crystal & space group & case & functional & remark & calculated direct gap E$_g$,dir [eV] & lab value \\
\hline
wurtzite LiF & - & at a pressure of 6 GPa & GW (G0W0@PBE) & - & 12.39 & LiF (Fm-3m) at ambient pressure: band gap = 13.6 eV (direct, at zone centre) \\
orthorhombic Ba$_2$ZnBi$_2$ & Ibam & - & optB86b-vdW & doubtful: the gap is so narrow that the bands may be crossed or inverted & 0.372 & - \\
tetragonal ZrSi$_5$N$_8$ & I$\bar{4}$ & using the GeSi$_5$N$_8$ cell parameters & PBE0@PBE & - & 5.678 & - \\
triclinic BiSbO$_4$ & P$\bar{1}$ & at a pressure of 5 GPa & HSE06@PBE & - & 3.382 & - \\
rhombohedral Zn$_5$S$_3$Se$_2$ & R3m & - & PBEsol & - & 1.472 & - \\
InS & P63/mmc & - & HSEsol & - & 1.534 & InS (β, orthorhombic): smallest direct gap = 2.58 eV \\
Cd2HgSTe2 & Imm2 & -0.8% uniaxial strain along [001] & HSE06 & - & 0.683 & - \\
rhombohedral Li$_2$TaVO$_6$ & R$\bar{3}$ & - & r2SCANh & - & 2.520 & - \\
orthorhombic CaZn$_3$O$_4$ & Amm2 & +2% biaxial (010) strain at constant perpendicular cell length & r2SCAN & - & 1.528 & - \\
orthorhombic Al$_4$PAs$_3$ & Pmm2 & (001)-plane biaxial strain: +1% & GW (G0W0@PBE) & - & 1.931 & - \\
rhombohedral AlP & R$\bar{3}$m & using the GaP cell parameters & RPBE+D3 & - & 0.795 & unstrained AlP (zincblende, F-43m): smallest direct gap = 3.63 eV (4 K, optical) \\
HfO2 & Pca21 & +4.5% shear strain between [100] and [010] & PW91 & - & 4.616 & unstrained HfO2 (phase not stated): smallest direct gap = 5.9 eV \\
ZnIn2Te4 & I-4 & - & PBE+D3(BJ) & - & 1.043 & smallest direct gap = 1.87 eV (reflectivity) \\
orthorhombic Sn$_2$S$_3$Se & Pmc2$_1$ & uniaxial [010] strain of +2% & HSE06@PBE & - & 1.584 & - \\
barium monoferrite (BaFe$_2$S$_4$) & - & (001)-plane biaxial strain: +0.8% & r2SCAN & - & 1.518 & - \\
rhombohedral Ge$_5$Si$_9$ & R3m & - & HSE06 & - & 1.547 & - \\